Compound & Symmetry & Method & Magnetic moment [μB/atom] \\
\hline
BaS$_3$O$_9$ & P2/c, #13 & HSE06 & 0.00 \\
YCaH$_4$ & P4/mmm, #123 & r²SCAN & 0.00 \\
Cu$_3$Mn$_2$BaGeAs$_2$ & P4mm, #99 & r²SCAN & 0.00 \\
caesium metaphosphate (CsPO$_3$) & P2$_1$2$_1$2$_1$, #19 & r2SCAN0 & 0.00 \\
AlHfO2(BO3) & C2/c & r²SCAN & 0.00 \\
Pd$_3$Cu$_2$Te$_4$ & P$\bar{3}$m1, #164 & r2SCAN+rVV10 & 0.00 \\
bismuth sulphide (Bi$_2$S$_3$) & P2$_1$/m, #11 & r2SCAN+rVV10 & 0.00 \\
Fe$_6$Co$_7$Ni$_{10}$Si$_7$O$_{40}$ & Cm, #8 & r²SCAN & 0.59 \\
ZrN$_2$O$_5$ & C2/m, #12 & r2SCAN+rVV10 & 0.00 \\
PtNiS$_2$ & Pmna, #53 & r2SCAN+rVV10 & 0.00 \\
Ag$_4$Se & P$\bar{3}$m1, #164 & r2SCAN+rVV10 & 0.00 \\
InCuCs$_2$Cl$_6$ & Fm$\bar{3}$m, #225 & HSE06 & 0.00 \\
Mo$_3$WZr$_4$B$_4$N$_4$ & Pmm2, #25 & r²SCAN & 0.00 \\
TiBeN$_2$ & I$\bar{4}$2d, #122 & r2SCAN+rVV10 & 0.00 \\
BeRu$_2$O & P3m1, #156 & r²SCAN & 0.00 \\
HfCoYN$_3$ & C2/m, #12 & r²SCAN & 0.00 \\
Ga$_2$Sc$_6$O & Fm$\bar{3}$m, #225 & GGA-PBEsol & 0.00 \\
BeAlON & P63mc & r²SCAN & 0.00 \\
Al$_5$Fe$_2$Ge$_3$ & Pmma, #51 & r²SCAN & 0.00 \\
Fe$_2$Mg$_5$O$_8$ & P$\bar{3}$m1, #164 & HSE06 & 0.00 \\
PO2 & Cmce & r2SCAN+rVV10 & 0.00 \\
Nb$_2$ScZnN$_5$ & R3m, #160 & r²SCAN & 0.00 \\
V$_5$Mg$_9$CaO$_{15}$ & Cm, #8 & r2SCAN+U & 0.00 \\
germanium disulphide (GeS$_2$) & I4$_1$/a, #88 & HSE06 & 0.00 \\